Relaxed structures from a DFT study of Cr on Hf's site at the I2 stacking fault on (0001) in Hf (P63/mmc)

They can include metastable forms and reference structures, such as a clean host or a free molecule. Learned potentials proposed many of the starting structures, and made any amorphous part.

A guest at one site (CrHf119, net moment 3.4 μB), relaxed in r2SCAN:
120
Lattice="9.5955 -5.54 0 0 11.08 0 -1.5993 -0.9233 25.3368" pbc="T T T"
Hf 6.406 -3.698 2.478
Hf 1.606 -0.927 2.48
Hf 4.806 -0.925 2.484
Hf 8.002 -0.929 2.484
Hf 0.008 1.84 2.48
Hf 3.205 1.842 2.478
Hf 6.407 1.841 2.483
Hf 1.609 4.611 2.484
Hf 4.806 4.615 2.484
Hf 8.006 4.613 2.481
Hf 0.008 7.383 2.478
Hf 3.204 7.382 2.484
Hf 4.803 -2.774 4.996
Hf 8.007 -2.776 5.004
Hf 0.006 -0.005 5.038
Hf 3.201 -0.008 5.005
Hf 6.404 -0.006 5.01
Hf 1.602 2.763 5.005
Hf 4.806 2.766 4.996
Hf 8.002 2.77 5.004
Hf 0.006 5.533 4.996
Hf 3.205 5.535 5.01
Hf 6.407 5.532 5.004
Hf 1.607 8.309 5.004
Hf 6.385 -3.686 7.517
Hf 1.581 -0.913 7.542
Hf 4.797 -0.928 7.543
Hf 8.009 -0.935 7.542
Hf 0.008 1.812 7.542
Hf 3.227 1.854 7.517
Hf 6.408 1.85 7.542
Hf 1.602 4.606 7.542
Hf 4.814 4.611 7.542
Hf 8.03 4.627 7.542
Hf 0.007 7.359 7.517
Hf 3.203 7.39 7.543
Hf 4.803 -2.774 10.083
Hf 8.005 -2.781 10.069
Cr 0.007 -0.004 10.102
Hf 3.198 -0.004 10.07
Hf 6.404 -0.005 10.077
Hf 1.603 2.758 10.07
Hf 4.805 2.765 10.083
Hf 8.007 2.771 10.069
Hf 0.006 5.534 10.083
Hf 3.205 5.535 10.078
Hf 6.411 5.536 10.069
Hf 1.602 8.309 10.069
Hf 8.01 -4.625 12.626
Hf 6.425 -1.859 12.632
Hf 1.602 0.917 12.626
Hf 4.789 0.906 12.632
Hf 8.002 0.94 12.632
Hf 3.187 3.681 12.632
Hf 4.823 6.446 12.632
Hf 1.61 6.48 12.632
Hf 0.008 9.236 12.627
Hf 3.231 -1.865 12.653
Hf 0.008 3.717 12.653
Hf 6.38 3.675 12.654
Hf 6.414 -3.704 15.167
Hf 1.603 -0.927 15.161
Hf 4.809 -0.931 15.185
Hf 8.001 -0.924 15.185
Hf 0.007 1.838 15.161
Hf 3.194 1.835 15.168
Hf 6.4 1.838 15.185
Hf 1.607 4.616 15.185
Hf 4.799 4.61 15.185
Hf 8.005 4.613 15.16
Hf 0.007 7.393 15.167
Hf 3.208 7.378 15.185
Hf 8.006 -4.622 17.714
Hf 6.404 -1.852 17.715
Hf 3.204 -1.849 17.718
Hf 1.606 0.918 17.714
Hf 4.806 0.92 17.715
Hf 8.005 0.919 17.714
Hf 0.008 3.686 17.718
Hf 3.207 3.688 17.715
Hf 6.408 3.69 17.718
Hf 1.606 6.459 17.715
Hf 4.806 6.46 17.714
Hf 0.008 9.231 17.714
Hf 6.404 -3.699 20.234
Hf 1.606 -0.928 20.235
Hf 4.804 -0.929 20.237
Hf 8.003 -0.93 20.235
Hf 0.007 1.841 20.235
Hf 3.204 1.84 20.233
Hf 6.403 1.841 20.236
Hf 1.605 4.611 20.237
Hf 4.804 4.611 20.236
Hf 8.003 4.611 20.234
Hf 0.006 7.381 20.234
Hf 3.204 7.381 20.235
Hf 8.004 -4.621 22.766
Hf 3.207 -1.851 22.768
Hf 6.405 -1.851 22.767
Hf 1.608 0.919 22.765
Hf 4.806 0.919 22.767
Hf 8.004 0.918 22.765
Hf 0.008 3.689 22.768
Hf 3.206 3.689 22.767
Hf 6.406 3.689 22.767
Hf 1.607 6.459 22.767
Hf 4.805 6.459 22.765
Hf 0.008 9.228 22.766
Hf 6.403 -3.699 25.288
Hf 1.606 -0.928 25.289
Hf 4.805 -0.929 25.29
Hf 0.007 1.841 25.289
Hf 3.205 1.841 25.288
Hf 6.404 1.842 25.288
Hf -1.593 4.611 25.288
Hf 1.606 4.612 25.291
Hf 4.805 4.611 25.288
Hf 0.006 7.381 25.288
Hf 3.204 7.381 25.288
Hf -1.593 10.151 25.292

A guest at one site (CrHf119, net moment 3.5 μB), relaxed in r2SCAN:
120
Lattice="9.5955 -5.54 0 0 11.08 0 -1.5993 -0.9233 25.3368" pbc="T T T"
Hf 6.399 -3.688 2.489
Hf 1.608 -0.915 2.486
Hf 4.79 -0.914 2.486
Hf 8 -0.921 2.477
Hf 0.007 1.856 2.486
Hf 3.199 1.85 2.525
Hf 6.392 1.856 2.486
Hf 1.6 4.613 2.486
Hf 4.799 4.613 2.486
Hf 7.995 4.62 2.477
Hf 0.001 7.391 2.489
Hf 3.2 7.393 2.477
Hf 4.798 -2.756 5.001
Hf 8.005 -2.773 5.003
Hf -0.024 -0.01 4.983
Hf 3.197 0.03 5.031
Hf 6.418 -0.009 4.983
Hf 1.621 2.76 5.03
Hf 4.774 2.76 5.031
Hf 7.986 2.768 5.003
Hf 0.008 5.539 5.001
Hf 6.386 5.538 5.001
Hf 3.198 5.569 4.984
Hf 1.598 8.324 5.001
Hf 6.397 -3.689 7.533
Hf 1.567 -0.891 7.524
Hf 4.831 -0.891 7.524
Hf 8.021 -0.932 7.535
Hf 0.012 1.809 7.525
Hf 6.387 1.808 7.525
Hf 1.64 4.634 7.524
Hf 4.757 4.633 7.524
Hf 7.972 4.608 7.535
Hf 0.002 7.391 7.532
Hf 3.2 7.42 7.535
Cr 3.197 1.85 7.561
Hf 3.197 0.015 10.027
Hf 1.608 2.769 10.029
Hf 4.788 2.768 10.028
Hf 8.006 -2.783 10.07
Hf 4.806 -2.748 10.071
Hf -0.028 -0.012 10.079
Hf 6.422 -0.012 10.079
Hf 7.984 2.757 10.07
Hf 0.019 5.543 10.071
Hf 6.375 5.542 10.071
Hf 3.197 5.575 10.079
Hf 1.589 8.331 10.071
Hf 7.99 -4.613 12.642
Hf 3.198 -1.827 12.613
Hf 6.401 -1.848 12.644
Hf 1.603 0.93 12.607
Hf 4.793 0.929 12.608
Hf 8.002 0.928 12.643
Hf 0.013 3.69 12.614
Hf 3.199 3.693 12.608
Hf 6.384 3.69 12.614
Hf 1.597 6.473 12.644
Hf 4.801 6.473 12.644
Hf -0.003 9.232 12.643
Hf 6.396 -3.691 15.188
Hf 1.599 -0.917 15.173
Hf 4.795 -0.917 15.173
Hf 8.002 -0.923 15.18
Hf 0.001 1.849 15.173
Hf 6.393 1.849 15.173
Hf 3.198 1.851 15.163
Hf 1.6 4.617 15.173
Hf 4.794 4.618 15.173
Hf 7.988 4.616 15.179
Hf -0.002 7.39 15.188
Hf 3.197 7.398 15.18
Hf 7.998 -4.613 17.716
Hf 3.199 -1.842 17.713
Hf 6.397 -1.841 17.716
Hf 1.601 0.928 17.711
Hf 4.797 0.929 17.712
Hf 7.995 0.927 17.717
Hf 0.001 3.697 17.713
Hf 3.199 3.696 17.712
Hf 6.397 3.697 17.712
Hf 1.601 6.466 17.716
Hf 4.797 6.466 17.717
Hf 0.001 9.239 17.716
Hf 6.396 -3.69 20.238
Hf 1.598 -0.919 20.235
Hf 4.797 -0.919 20.235
Hf 7.996 -0.921 20.238
Hf 0 1.849 20.235
Hf 3.197 1.85 20.235
Hf 6.395 1.849 20.236
Hf 1.599 4.62 20.235
Hf 4.796 4.619 20.236
Hf 7.995 4.619 20.236
Hf -0.001 7.39 20.238
Hf 3.197 7.391 20.238
Hf 7.998 -4.612 22.768
Hf 3.199 -1.842 22.768
Hf 6.397 -1.842 22.768
Hf 1.6 0.928 22.771
Hf 4.797 0.928 22.768
Hf 7.997 0.927 22.77
Hf 0 3.696 22.768
Hf 3.2 3.696 22.768
Hf 6.399 3.699 22.767
Hf 1.6 6.468 22.768
Hf 4.798 6.467 22.77
Hf 0.001 9.238 22.769
Hf 7.997 -6.459 25.288
Hf 3.199 -3.688 25.291
Hf 6.397 -3.692 25.29
Hf 1.598 -0.917 25.291
Hf 4.796 -0.919 25.288
Hf 7.998 -0.92 25.291
Hf 0.002 1.849 25.291
Hf 3.195 1.849 25.292
Hf 6.395 1.848 25.289
Hf 1.598 4.619 25.287
Hf 4.795 4.62 25.291
Hf -0.002 7.392 25.291

A guest at one site (CrHf119, net moment 3.3 μB), relaxed in r2SCAN:
120
Lattice="9.5955 -5.54 0 0 11.08 0 -1.5993 -0.9233 25.3368" pbc="T T T"
Hf 6.397 -3.688 2.473
Hf 1.578 -0.885 2.473
Hf 4.822 -0.886 2.473
Hf 8.016 -0.927 2.473
Hf 0.019 1.816 2.473
Hf 6.378 1.815 2.473
Cr 3.198 1.852 2.477
Hf 1.64 4.624 2.473
Hf 4.759 4.625 2.473
Hf 7.978 4.611 2.472
Hf 0.002 7.392 2.473
Hf 3.199 7.415 2.473
Hf 4.799 -2.751 4.985
Hf 8.006 -2.774 4.983
Hf -0.02 -0.006 5
Hf 3.198 0.029 4.96
Hf 6.414 -0.007 5
Hf 1.619 2.762 4.962
Hf 4.775 2.763 4.961
Hf 7.983 2.765 4.983
Hf 0.013 5.539 4.985
Hf 6.382 5.539 4.985
Hf 3.197 5.566 4.999
Hf 1.596 8.329 4.985
Hf 6.399 -3.687 7.514
Hf 1.608 -0.913 7.517
Hf 4.79 -0.914 7.518
Hf 7.998 -0.919 7.523
Hf 0.007 1.857 7.517
Hf 3.199 1.851 7.473
Hf 6.392 1.857 7.518
Hf 1.6 4.614 7.518
Hf 4.798 4.615 7.518
Hf 7.996 4.62 7.522
Hf 0 7.393 7.514
Hf 3.199 7.391 7.523
Hf 4.798 -2.766 10.064
Hf 7.994 -2.765 10.065
Hf -0.002 0.004 10.067
Hf 3.198 0.005 10.066
Hf 6.399 0.003 10.067
Hf 1.599 2.774 10.065
Hf 4.798 2.775 10.065
Hf 7.997 2.774 10.065
Hf -0.001 5.546 10.064
Hf 3.198 5.547 10.068
Hf 6.396 5.546 10.064
Hf 1.598 8.314 10.064
Hf 7.997 -4.611 12.633
Hf 3.198 -1.84 12.633
Hf 6.397 -1.841 12.633
Hf 1.6 0.929 12.632
Hf 4.798 0.929 12.633
Hf 7.996 0.929 12.634
Hf 0.002 3.698 12.633
Hf 3.199 3.698 12.633
Hf 6.396 3.698 12.632
Hf 1.599 6.468 12.633
Hf 4.798 6.468 12.634
Hf 0.001 9.239 12.633
Hf 6.396 -3.689 15.182
Hf 1.598 -0.919 15.18
Hf 4.796 -0.919 15.179
Hf 7.995 -0.919 15.181
Hf -0.001 1.851 15.18
Hf 3.198 1.851 15.179
Hf 6.396 1.851 15.181
Hf 1.598 4.621 15.18
Hf 4.797 4.621 15.181
Hf 7.995 4.621 15.18
Hf -0.001 7.391 15.182
Hf 3.197 7.391 15.181
Hf 7.998 -4.611 17.72
Hf 3.199 -1.842 17.72
Hf 6.398 -1.84 17.718
Hf 1.6 0.929 17.723
Hf 4.798 0.929 17.72
Hf 7.998 0.929 17.721
Hf 0 3.698 17.72
Hf 3.2 3.698 17.72
Hf 6.398 3.7 17.718
Hf 1.6 6.469 17.718
Hf 4.798 6.469 17.721
Hf 0.001 9.239 17.72
Hf 6.397 -3.689 20.241
Hf 1.598 -0.915 20.24
Hf 4.797 -0.919 20.238
Hf 7.996 -0.919 20.242
Hf 0.002 1.849 20.241
Hf 3.195 1.85 20.241
Hf 6.396 1.85 20.24
Hf 1.598 4.621 20.237
Hf 4.796 4.621 20.242
Hf 7.995 4.621 20.239
Hf -0.001 7.392 20.242
Hf 3.198 7.392 20.242
Hf 8.004 -4.606 22.771
Hf 3.191 -1.837 22.771
Hf 6.399 -1.842 22.767
Hf 1.6 0.928 22.813
Hf 4.792 0.934 22.771
Hf 7.997 0.929 22.777
Hf 0.001 3.69 22.771
Hf 3.2 3.691 22.771
Hf 6.397 3.697 22.767
Hf 1.6 6.469 22.767
Hf 4.8 6.469 22.777
Hf 0.009 9.243 22.771
Hf 3.2 -3.673 25.289
Hf 6.409 -3.699 25.291
Hf 1.598 -0.894 25.313
Hf 4.815 -0.929 25.272
Hf 0.02 1.838 25.312
Hf 3.176 1.839 25.312
Hf 6.383 1.841 25.291
Hf -1.585 4.616 25.29
Hf 1.598 4.641 25.274
Hf 4.782 4.616 25.29
Hf 7.977 4.611 25.273
Hf -0.003 7.407 25.289

A guest at one site (CrHf119, net moment 3.4 μB), relaxed in r2SCAN:
120
Lattice="9.5955 -5.54 0 0 11.08 0 -1.5993 -0.9233 25.3368" pbc="T T T"
Hf 1.576 -0.908 2.443
Hf -0.003 1.826 2.444
Hf 8.014 4.631 2.444
Hf 6.376 -3.68 2.481
Hf 4.783 -0.911 2.466
Hf 7.991 -0.935 2.466
Hf 3.214 1.86 2.482
Hf 6.408 1.855 2.464
Hf 1.599 4.604 2.464
Hf 4.807 4.63 2.465
Hf -0.003 7.369 2.482
Hf 3.181 7.395 2.466
Hf -0.004 0.002 4.94
Hf 4.792 -2.768 4.988
Hf 7.998 -2.772 4.983
Hf 3.187 -0.003 4.983
Hf 6.392 0.002 4.979
Hf 1.587 2.769 4.983
Hf 4.794 2.772 4.987
Hf 7.99 2.779 4.983
Hf -0.004 5.54 4.988
Hf 3.193 5.541 4.979
Hf 6.398 5.538 4.983
Hf 1.595 8.32 4.983
Hf 6.394 -3.69 7.524
Hf 1.594 -0.919 7.521
Hf 4.795 -0.92 7.521
Hf 7.993 -0.921 7.521
Hf -0.003 1.847 7.521
Hf 3.196 1.85 7.523
Hf 6.395 1.849 7.521
Hf 1.597 4.619 7.521
Hf 4.795 4.62 7.521
Hf 7.995 4.62 7.521
Hf -0.003 7.389 7.523
Hf 3.195 7.389 7.521
Hf 4.794 -2.768 10.069
Hf 7.992 -2.768 10.067
Hf -0.005 0.002 10.062
Hf 3.194 0.002 10.067
Hf 6.393 0.001 10.067
Hf 1.595 2.771 10.067
Hf 4.792 2.771 10.069
Hf 7.992 2.772 10.067
Hf -0.004 5.542 10.069
Hf 3.194 5.542 10.067
Hf 6.393 5.542 10.067
Hf 1.595 8.312 10.067
Hf 7.993 -4.615 12.636
Hf 3.196 -1.845 12.638
Hf 6.393 -1.844 12.637
Hf 1.596 0.926 12.636
Hf 4.794 0.925 12.638
Hf 7.993 0.925 12.636
Hf -0.003 3.697 12.638
Hf 3.195 3.696 12.637
Hf 6.393 3.696 12.637
Hf 1.596 6.465 12.637
Hf 4.794 6.466 12.636
Hf -0.004 9.236 12.637
Hf 6.393 -3.692 15.184
Hf 1.594 -0.922 15.185
Hf 4.793 -0.922 15.187
Hf 7.991 -0.921 15.183
Hf -0.005 1.847 15.185
Hf 3.192 1.848 15.184
Hf 6.392 1.849 15.185
Hf 1.595 4.619 15.187
Hf 4.793 4.617 15.185
Hf 7.991 4.618 15.188
Hf -0.005 7.389 15.184
Hf 3.194 7.388 15.183
Hf 7.993 -4.618 17.724
Hf 3.195 -1.844 17.723
Hf 6.394 -1.845 17.723
Hf 1.596 0.926 17.72
Hf 4.795 0.926 17.723
Hf 7.993 0.926 17.72
Hf -0.003 3.695 17.723
Hf 3.196 3.697 17.724
Hf 6.397 3.698 17.723
Hf 1.595 6.466 17.723
Hf 4.794 6.466 17.719
Hf -0.007 9.238 17.723
Hf 6.399 -3.696 20.242
Hf 1.587 -0.926 20.243
Hf 4.793 -0.921 20.248
Hf 7.992 -0.923 20.238
Hf -0.012 1.845 20.243
Hf 3.195 1.849 20.239
Hf 6.391 1.856 20.243
Hf 1.594 4.618 20.248
Hf 4.8 4.615 20.243
Hf -0.005 7.398 20.242
Hf 3.193 7.388 20.238
Hf 7.992 4.618 20.287
Hf 7.992 -4.639 22.792
Hf 6.391 -1.859 22.77
Hf 3.183 -1.835 22.771
Hf 1.614 0.936 22.753
Hf 4.809 0.932 22.772
Hf 7.994 0.905 22.753
Hf -0.001 3.68 22.772
Hf 3.208 3.706 22.771
Hf 6.416 3.709 22.792
Hf 1.581 6.472 22.77
Hf 4.777 6.477 22.754
Hf -0.026 9.249 22.794
Hf 6.372 -3.724 25.282
Hf 1.577 -0.886 25.282
Hf 4.793 -0.922 25.282
Hf 7.991 -0.942 25.282
Hf 0.016 1.813 25.282
Hf 6.433 1.848 25.282
Hf 3.211 1.86 25.282
Hf 1.595 4.619 25.282
Cr 7.993 4.62 25.286
Hf 4.814 4.653 25.282
Hf -0.044 7.387 25.282
Hf 3.174 7.399 25.282
